Calculated properties

A Si vacancy defect in Mo₃Si [Pm3̄n] was studied in r2SCAN + dilute-defect thermodynamics (remark: this method missed its lab check on diffusion in compounds), where its effective formation energy at 300 °C in the stoichiometric crystal equals 3.02 eV, its effective defect formation energy E_f,eff from the local Arrhenius slope of concentration at 300 °C, off-stoichiometric with 0.2 at.% excess Mo equals 1.58 eV and its effective defect formation energy E_f,eff from the local Arrhenius slope of concentration at 300 °C, off-stoichiometric with 0.2 at.% excess Si equals 4.47 eV.
Within DFT-HSE06, an interstitial Na atom in zinc-blende InP [F4̄3m] (in the energetically most favorable arrangement on its migration route) (remark: the same calculation in r2SCAN missed its lab check) is found to have a relaxation volume in charge state +1 with the Fermi level at the valence band maximum of 16.6 Å³ and a relaxation volume in charge state +1 with the Fermi level at the conduction band minimum of 30.7 Å³.
atomic carbon overlayer on the iridium (111) surface (simulation cell of 1.03 nm² in the surface plane) was studied in rev-vdW-DF2 (remark: a forced packing, past saturation; lies above a mixture of thinner and denser layers in rev-vdW-DF2), where its work function Φ at 13.6 nm⁻² equals 6.25 eV and its Δq_Bader per adsorbate (mean, negative for electron gain) at 13.6 nm⁻² equals -0.29 e.
Within ωB97M-V//ωB97X-D3(BJ), gaseous ReMe⁺ (sextet, cation of: methylrhenium) is found to have a doublet energy relative to the sextet without ZPE or thermal corrections of 0.55 eV.
Within detailed balance with unit sticking on RPBE//rev-vdW-DF2, MoO2Cl2 adsorbed on Mo(321) (remark: the same calculation in rev-vdW-DF2 missed its lab check on binding energies; some starts fell apart, so it may be short-lived) is found to have a lg(k_des/s⁻¹) at T = 200 °C of -25.2, a lg(k_des/s⁻¹) at T = 300 °C of -17.6 and a lg(k_des/s⁻¹) at T = 400 °C of -12.4.
A Ga atom (bonded to 4 O; to 5 O without the defect; 3.23 Å from the defect) at an O vacancy (charge +2; the missing O was bonded to 4 In; nearest metals In at 2.0 Å, In at 2.2 Å, In at 2.3 Å, In at 3.0 Å and Ga at 3.2 Å) in indium gallium oxide (amorphous, 3 In per 1 Ga) was studied in DFT-r2SCAN (remark: not checked against measurements; a learned potential made the glass; without the cell's charged background, about 0.2 eV higher per unit of positive charge; with the core hole its sign may differ), where its Ga 1s binding energy shift without final-state effects, relative to the Ga average in the defect-free film equals 0.21 eV and its initial-state Ga 1s core-level binding energy shift relative to the same atom in the defect-free structure equals -0.01 eV.
An O atom (neighbours Ga at 1.87 Å (which has 4 O), Ga at 1.88 Å (4 O), Zn at 2.10 Å (5 O)) in amorphous 2:2:1 indium-gallium-zinc oxide (no defects, quench #2, broadening = 1 eV, energy calibrated to expt. ZnO peak) was studied in LAK with a full core hole on r2SCAN geometries (remark: not checked against measurements; a learned potential made the glass), where its O K-edge XANES peak height (absolute cross section, peak 1 of 2) equals 1.17 Mb and its absolute height of the 2nd of 2 peaks in the oxygen K-edge absorption spectrum equals 0.93 Mb.
Within rev-vdW-DF2, the reaction of adsorbed RuF₅ with adsorbed SiH₃ to form adsorbed RuF₄ and SiH₃F on CsCl-type RuSi(110) with mixed Ru/Si termination (remark: this method puts whole depositions too far uphill) is found to have a ΔE_r (each adsorbed species calculated separately) of -1.38 eV.